Simulation summary

* gray selenium (Se), sulfur substitutional, 1 in 27: DFT (r2SCAN) (remark: doubtful: it includes the strain energy of another functional's geometry) energy of substitution 0.12 eV
* HgInPt (space group P3m1), cadmium at the indium position (site 3 of 3), 1 in 12: DFT (r2SCAN) (remark: doubtful: it includes the strain energy of another functional's geometry) energy of substitution 0.43 eV
* PdS2 (space group Pbca), Cu substituting for Pd, 1 in 8: MACE-MPA-0 (machine-learned potential) (remark: doubtful: it includes the strain energy of another functional's geometry) energy of substitution 0.73 eV
* Cd2HgZnTe4 (space group I-4), Ga substituting for Hg, 1 in 4: PET-MAD-S 1.6 (machine-learned potential) energy of substitution -0.24 eV